Simulation summary

RPBE//rev-vdW-DF2 run on the reaction Ni(CH3CH(CH2)CH3)(tmeda)Cl* → Ni(tmeda)Cl* + CH3CH(CH2)CH3* on Al-terminated NiAl(100), tmeda: tetramethylethylenediamine (remark: no saddle, as the path falls straight to the products; further bonds break past the saddle) finished: forward barrier on the proposed reaction coordinate, measured from the adsorbed reactant = 0.20 eV
rev-vdW-DF2 run on reaction Al(C2H5)2(dmap)* → Al(C2H5)(dmap)* + C2H5* on Al-terminated Ni2Al3(10-11), dmap: 1-dimethylamino-2-propoxide (remark: this method missed its lab check; no saddle was found on the path) finished: forward barrier on the proposed reaction coordinate, measured from the adsorbed reactant = 0.39 eV, apparent activation energy along the proposed path, relative to the reactant in the gas phase = -1.57 eV
optB88-vdW//rev-vdW-DF2 run on reaction Ni(CO)* → Ni* + CO* on Ni/Si-terminated NiSi(010) (axes b < a < c) (remark: the same calculation in rev-vdW-DF2 missed its lab check; the surface itself rearranges; no saddle was found on the path) finished: forward barrier on the proposed reaction coordinate, measured from the adsorbed reactant = 0.49 eV
optB88-vdW//rev-vdW-DF2 run on the reaction Hf(NH3)Br4* → HfBr4* + NH3* on Hf/N-terminated HfN(100) (remark: the same calculation in rev-vdW-DF2 missed its lab check; a stray imaginary mode, so a lower structure may lie near; no saddle was found on the path) finished: forward barrier on the proposed reaction coordinate, measured from the adsorbed reactant = 1.04 eV